Experimentally, BeTe (F-43m) has a bulk modulus of 66.8 GPa.
Q: What does DFT-r2SCAN give for hexagonal BeTe (#186)?
A: The bulk modulus is 59 GPa.

Q: What does DFT-r2SCAN give for CuBS2 (Cc)?
A: The bulk modulus is 72 GPa.

Task: estimate the DFT-r2SCAN result for tetragonal NaHg$_8$ (#139).
Answer: bulk modulus 22 GPa

Task: estimate the r2SCAN+U result for tetragonal TaVO$_5$ (#85).
Answer: bulk modulus 53 GPa

Q: What does DFT-r2SCAN give for tetragonal Ag$_2$MgGeTe$_4$ (#82)?
A: The bulk modulus is 42 GPa.

Q: What does r2SCAN+rVV10 give for monoclinic K$_2$Cu$_3$Se$_3$ (#12)?
A: The bulk modulus is 35 GPa.

Task: estimate the r2SCAN+U result for triclinic MgW$_4$O$_{12}$ (#1).
Answer: bulk modulus 108 GPa

Q: What does DFT-r2SCAN give for tetragonal Sc$_2$NbVIr$_4$Sb$_4$ (#82)?
A: The bulk modulus is 161 GPa.